First-principles data

We ran r2SCAN+rVV10 on MnZnSe$_{2}$ in #115 (remark: not the ground state) and found that its hole mass (harmonic mean over directions) is 0.389 m_e, its shear modulus (Hill average) is 16.10 GPa, its Young's modulus (Hill average) is 40.03 GPa, its elastic constant C11 is 68.50 GPa, its elastic constant C12 is 24.95 GPa and its elastic constant C13 is 19.30 GPa.

When NaCu$_{2}$VSe$_{4}$ in #111 is calculated with mBJ (remark: doubtful), the hole mass (harmonic mean over directions) is 0.838 m_e.